a-InGaO (In:Ga = 1:1), H atom (neighbours In at 1.88 Å (which has 5 O), In at 2.00 Å (5 O); nearest O at 2.58 and 2.69 Å) at an O vacancy holding one H (charge +1; as H on metal; the missing O was bonded to 2 In and 1 Ga; nearest metals In at 1.8 Å, In at 2.0 Å, Ga at 2.8 Å, In at 3.6 Å and Ga at 3.7 Å) by HSE06 on r2SCAN geometries (remark: such values missed their lab check, which had only other elements; a learned potential made the glass; includes a lasting rearrangement of the glass) => quadrupolar coupling C_Q(²H) 0.040 MHz, asymmetry parameter of the nuclear quadrupole interaction 0.66
amorphous Ga-Zn oxide (Ga:Zn = 1:5), O atom (bonded to 1 Ga and 3 Zn at 1.90 to 2.02 Å), defect-free, quenched sample 2 by LAK on r2SCAN geometries (remark: such values missed their lab check; a learned potential made the glass) => C_Q (e²qQ/h) of ¹⁷O 1.35 MHz
amorphous HfO2 with 6.7 OH per nm², reaction O-H* + RuO4 → O-RuO3(OH)*, 1.19 nm² cell by optB88-vdW//r2SCAN+rVV10 (remark: not checked against measurements; one patch of a glass that a learned potential made) => ΔEr for forming the adsorbed products from the non-interacting reactants 0.06 eV
Si(100)-p(2×2) (clean, buckled dimers), surface Si atom (bonded to H and 3 Si; 0.3 Å below the adsorbate-free surface's top heavy atom) beside reacted AsH3 (split into AsH2 (on Si) and H (on Si)), coverage 0.85 × 10¹⁴ cm⁻² by HSE06 ΔSCF on r2SCAN+rVV10 geometries (remark: its lab check passed, but had no case like this; other products may be lower) => Si 2p3/2 core ionization energy (relative to the vacuum level of the surface with no adsorbate, calibrated using one experimental peak) 104.69 eV, ΔBE(Si 2p3/2) vs. the substrate peak 0.40 eV
substitutional nitrogen impurity (N_O) in an amorphous oxide of In and Zn in the atomic ratio 1:5, O site originally coordinated by two Zn at 2.08 and 2.08 Å and two In at 2.20 and 2.31 Å by DFT-r2SCAN (remark: a learned potential made the glass; not checked against measurements, and a related check on crystals missed; one site in one model) => (+/−) transition level above the valence band 0.46 eV
gaseous PS⁻, triplet, anion of: phosphorus monosulfide by B2GP-PLYP-D3(BJ)//ωB97X-D3(BJ) (remark: the singlet is spin-contaminated, so the true gap is probably about twice this) => E(singlet) − E(triplet) 0.24 eV
phosphorus-doped oxide (PSG) with 1 P per 8 Si (Si32P4O74 cell), reaction P=O + NH3 → P(NH2)-OH of one molecule with one P=O bond, at one representative 1.46 Å bond, attacked P with P–O bond lengths of 1.46, 1.55, 1.57 and 1.58 Å, double-bonded O bound to 1 P by PBE0-D3(BJ) on r2SCAN+rVV10 geometries (remark: barely checked against measurements; the glass is a bond-switching model; other bonds change too; probably about 0.2 eV too low, to judge by coupled cluster on molecules; includes the molecule's move from another atom, where it may react more easily) => barrier height from the molecule's lowest-energy configuration adjacent to the bond 1.69 eV
a (110) superlattice of perovskite SrTiO3 and BaTiO3, 2 and 2 cation planes in turn, stress-free, space group Pc, pseudocubic axes a ≤ b by r2SCAN+rVV10 (remark: this method missed its lab check; the cell is polar, so this may be a frozen ferroelectric's response; omits the quantum motion that keeps real SrTiO3 non-polar) => soft-mode frequency along the a axis 123 1/cm, b-axis soft-mode frequency 123 1/cm, soft-mode frequency along the c axis 118 1/cm, Δε_soft/ε_ion along a 0.12, proportion of the ionic dielectric response along b arising from the soft phonon 0.12, soft-mode fraction of the ionic dielectric constant along c 0.54
amorphous InGaZnO4 (a-InGaZnO4), Zn atom (bonded to 5 O; 3.62 Å from the defect) at an O vacancy (charge 0; the missing O was bonded to 3 In and 1 Ga; nearest metals Ga at 1.4 Å, In at 1.9 Å, In at 2.2 Å, In at 2.6 Å and Ga at 3.4 Å) by LAK on r2SCAN geometries (remark: such values missed their lab check; a learned potential made the glass) => ⁶⁷Zn quadrupole coupling constant (C_Q) 26.1 MHz
WSi2 (I4/mmm, No. 139), B randomly substituted for Si, concentration 9% on the silicon sublattice, 5.8 per 100 sites overall, frozen ions, orientationally averaged by LDA + Kubo-Greenwood on PBEsol geometries (remark: not checked against measurements; over 15% unsure, as the sampled cells differ; the extrapolation to zero broadening is over 20% unsure; the host has few or slow carriers, so it may be off severalfold) => residual electrical resistivity 25.4 μΩ cm, specific residual resistivity of the defects ρ0/c 4.4 μΩ cm per % of sites
Y-doped rocksalt GaN with 16.7% of the cation sites substituted, σ = 0, single SQS configuration, Ga40Y8N48 by r2SCAN+rVV10 (remark: the same calculation in HSE06 missed its lab check) => calculated band gap (counting any defect levels) 1.76 eV
Rh (Fm-3m, No. 225), phosphorus in an interstitial position (P_i) by r2SCAN + defect scattering theory => residual resistivity increase per at.% of defects, dilute limit 3.58 μΩ cm per at.%
gaseous WS, name: tungsten monosulfide by ωB97M-V//ωB97X-D3(BJ) (remark: a ground state's spin is unsure) => ground-state 2S + 1 value 3
one Ag atom on free-standing monolayer 1H-MoS2 with three empty S columns about one ring, where it lands, in a periodic sheet of 75 atoms by HSE06+rVV10 on r2SCAN+rVV10 geometries => E_HOMO − E_vac (atom side) -5.82 eV, LUMO energy relative to the vacuum level on the atom's side -5.03 eV
gas-phase reaction HCl + Si(OCH3)(OSiH3)3 → CH3OH + SiCl(OSiH3)3, second reactant: a molecular model of a methoxy group; surface modeled: silica by ωB97M-V//ωB97X-D3(BJ) (remark: not checked against measurements) => ΔrH(298 K) 19.4 kJ/mol, Gibbs free energy of reaction at 100 °C and 1 bar 10.4 kJ/mol, Gibbs free energy of reaction at 200 °C and 1 bar 7.8 kJ/mol, Gibbs free energy of reaction at 300 °C and 1 bar 5.3 kJ/mol, Gibbs free energy of reaction at 400 °C and 1 bar 2.8 kJ/mol
elementary step CCCCC* → CCC* + C2* on RhAl(110) with mixed Al/Rh termination by RPBE//rev-vdW-DF2 => forward barrier Ea,fwd, referenced to the adsorbed reactant 1.90 eV
an isolated pair of neutral Na and W atoms, lowest electronic state found, classical scattering by the repulsive part of the potential, by centre-of-mass energy by scalar-relativistic PBE0 (remark: not checked against measurements) => σm at 100 eV 3.64 Å², σm at 300 eV 2.11 Å², σm at 1000 eV 1.09 Å², σm at 3000 eV 0.547 Å²
(101) face of alpha-cristobalite SiO2 carrying 4.9 hydroxyls per square nanometre as single silanols, O atom (in C6H19BHfN3O2; bonded to B and Hf; accepting an H bond from O) of the adsorbed product of the step B-O-H* + Hf(NMe2)4 → B-O-Hf(NMe2)3* + HNMe2 (earlier: BCl3 binds at O-H and loses Cl as HCl, then H2O replaces the grafted group's Cl with OH, releasing HCl (twice)), coverage 0.61 × 10¹⁴ cm⁻² by r2SCAN ΔSCF on r2SCAN+rVV10 geometries (remark: its lab check passed, but had no case like this; the product may have lower forms) => O 1s core ionization energy (relative to the vacuum level of the surface with no adsorbate, calibrated using one experimental peak) 536.83 eV, ΔBE(O 1s) vs. the substrate peak -1.15 eV, O 1s core-level shift excluding final-state screening, relative to the same line of the substrate -0.65 eV, final-state relaxation term in BE(O 1s) − BE(substrate O 1s) -0.50 eV
gas-phase dissociative electron attachment e⁻ + HfCp(OMe)3 → Hf(OMe)3⁻ + Cp by B2GP-PLYP-D3(BJ)//ωB97X-D3(BJ) (remark: not checked against measurements) => thermodynamic threshold (T = 0 K) 3.92 eV
OH-terminated amorphous Al2O3 (7.2 OH nm⁻²), MoOCl4 adsorbed on a full inhibitor layer of acetylacetone (enol) (bound by Hacac + OH* → C5H7O2* + H2O; 3.6 per nm²), 1.11 nm² of surface per supercell by transition-state theory on r2SCAN+rVV10 (remark: not checked against measurements; one patch of a glass that a learned potential made; the adsorbed precursor is ionized, so this holds only at about one per cell; the slab has a lower form; with estimated vibrations) => Arrhenius parameter Ea of molecular desorption at 400 °C 0.78 eV, log₁₀ of the Arrhenius prefactor for desorption of the intact molecule, in s⁻¹, at 400 °C 16.6, log10[k_des,mol (s⁻¹)] at 250 °C 9.0, log10[k_des,mol (s⁻¹)] at 400 °C 10.7, log10[k_des,mol (s⁻¹)] at 550 °C 11.8
HfZrO4 (Pc), interstitial H next to interstitial H, polar orthorhombic phase, Hf and Zr in alternate (001) planes, charge -1, spin 1/2, about C1 symmetry, nucleus: Zr with 1 H at 2.10 Å and 7 O at 2.10 to 2.37 Å, with the most spin by r2SCAN on HSE06 geometries (remark: this charge is never the stable one) => atomic spin population (Voronoi partitioning) 0.219 electrons
hcp Ru (10-12)[1-210] symmetric tilt grain boundary containing Cr, 1 solute atom per 0.69 nm² by DFT-r2SCAN (remark: this method missed its lab check) => impurity segregation energy from substitutional solution in bulk ruthenium, energetically most favourable site (negative if bound) -0.41 eV
Al(CH3CH(CH2)CH3)Cl2* → Al(CH3CH(CH2)CH3)Cl* + Cl* on the Al/Ir-terminated IrAl(110) surface by r2SCAN+rVV10//rev-vdW-DF2 (remark: this method puts whole depositions too far uphill) => reaction energy for separately adsorbed reactants and products 0.12 eV
104° asymmetric (2 -3 5)/(-1 0 -1) grain boundary in NiSi (structure type MnP) decorated with C interstitials, site no. 1 of 147 in order of increasing energy from a machine-learning potential, 0.79 solutes per nm² by r2SCAN + Landauer transport (remark: this method missed its lab check on pure metals' clean boundaries; may depend on the cell's size; may not be converged) => excess specific resistance relative to the clean boundary 0.010 fΩ m², areal resistance 1.94 fΩ m², mean probability of electron backscattering into the (2 -3 5) grain for incidence from that grain 52.0 %, mean probability of electron backscattering into the (-1 0 -1) grain for incidence from that grain 55.6 %, area-normalised Landauer conductance, G/A 0.2769 ×10¹⁵ S/m²